Ba3CoC4 [C2/m, #12] by optB86b-vdW → near-Fermi-level density of states (DOS, window half-width ≈ 0.2 eV) 0.434 states/eV per atom
L1₂-ordered Pt3Ag, under uniaxial strain of -1% in the [110] direction by r²SCAN (remark: doubtful) → near-Fermi-level density of states (DOS, window half-width ≈ 0.2 eV) 0.885 states/eV per atom
In3P2Sb [I4/mmm, #139], pressurized to 2 GPa by HSE06 → near-Fermi-level density of states (DOS, window half-width ≈ 0.2 eV) 0.382 states/eV per atom
Zr2CoSb [P21/m] by r²SCAN → near-Fermi-level density of states (DOS, window half-width ≈ 0.2 eV) 0.680 states/eV per atom, Hill shear modulus 62.65 GPa, Young's modulus E in the Hill approximation 161.0 GPa, Poisson's ratio from the Hill-averaged bulk and shear moduli 0.285, aggregate compressional wave velocity VP 5.226 km s⁻¹, speed of sound (shear waves, polycrystal) 2.867 km s⁻¹